Calculated properties

Within r2SCAN+D4, orthorhombic CsK$_3$Cl$_4$ in Cmmm ((010) in-plane biaxial strain of +4.5%) is found to have a theoretical energy band gap of 5.37 eV.
Within RS-DDH, tetragonal AlBAs$_2$ in P$\bar{4}$m2 ((001) in-plane biaxial strain of -0.5%) is found to have a theoretical energy band gap of 1.12 eV.
rhombohedral CsLi$_2$P in R$\bar{3}$m was studied in QSGW, where its theoretical energy band gap equals 2.09 eV.
Within DFT (LDA), monoclinic SiC in C2/m (-3.6% strain along the [100] axis, no transverse cell relaxation) is found to have a theoretical energy band gap of 0.15 eV. Experimentally, unstrained SiC (α (wurtzite), P63mc) has a band gap of 3.3 eV (indirect).
orthorhombic BeMg$_3$Se$_2$Te$_2$ in Pmm2 was studied in vdW-DF-cx, where its theoretical energy band gap equals 2.04 eV.
tetragonal NaHg$_2$GaTe$_4$ in I$\bar{4}$2m was studied in hybrid DFT (HSE06), where its theoretical energy band gap equals 0.83 eV.
Within B3LYP, cubic FrCsPb$_2$F$_6$ in Fm$\bar{3}$m ((111) in-plane biaxial strain of -1.6%) is found to have a theoretical energy band gap of 4.40 eV.
orthorhombic Sr$_2$PdPtGe$_6$ in Amm2 was studied in hybrid DFT (HSE06), where its theoretical energy band gap equals 0.00 eV.
Within hybrid DFT (HSE06), Ga2Al2BAs5 in R3m (+1.5% biaxial strain in the (10-10) plane, other dimensions held) is found to have a theoretical energy band gap of 0.73 eV.
Within DD-RSH-CAM, tetragonal MgCd$_2$HgSe$_4$ in I$\bar{4}$2m is found to have a theoretical energy band gap of 1.95 eV.
Within hybrid DFT (HSE06), cubic PtPdAl$_2$ in Fm$\bar{3}$m is found to have a theoretical energy band gap of 0.00 eV.
Within M06, trigonal Mg$_2$Al$_2$S$_3$Te$_2$ in P$\bar{3}$m1 ((0001) in-plane biaxial strain of -0.8%) is found to have a theoretical energy band gap of 3.56 eV.